[r2SCAN meta-GGA] Li2B2Se5 [C2/c]: C44 = 40.3 GPa, C55 = 30.8 GPa, C66 = 39.5 GPa, C15 = -4.7 GPa, C25 = 9.3 GPa, C35 = 13.0 GPa